Calculated properties

Au3La (P4/mmm) by DFT (PBEsol) → B0 106 GPa
S (P3121) by DFT (PBE) → B0 6 GPa [observed: S (orthorhombic, Fddd): bulk modulus 7.7 GPa]
Zn3SeTe2 (P3m1) by DFT (PBE) → B0 47 GPa
Al4As3P (P-43m) by DFT (PBEsol) → B0 72 GPa